DFT results

Nb3P2 (P4/mbm) by RPA@r2SCAN (remark: doubtful: it includes the strain energy of another functional's geometry) -> formation enthalpy -0.81 eV atom⁻¹
TiNH (F-43m) by DFT-PBEsol -> formation enthalpy -0.97 eV atom⁻¹
Zn2Pb2Bi3As (C2) by DFT-HSE06 -> formation enthalpy 0.05 eV atom⁻¹
YCoSi (P4/nmm) by mBEEF -> formation enthalpy -0.73 eV atom⁻¹
MoSi5C6 (P3m1) by rSCAN (remark: doubtful: it includes the strain energy of another functional's geometry) -> formation enthalpy -0.13 eV atom⁻¹
CdMnTe2 (Pmm2) by DFT (LDA) (remark: not the ground state; doubtful: it includes the strain energy of another functional's geometry) -> formation enthalpy 0.07 eV atom⁻¹
Mn3Pt (Pm-3m) by optB88-vdW (remark: doubtful: it includes the strain energy of another functional's geometry) -> formation enthalpy -0.03 eV atom⁻¹
Ca3MgRh4N4 (I-42m) by DFT-HSE06 -> formation enthalpy -0.51 eV atom⁻¹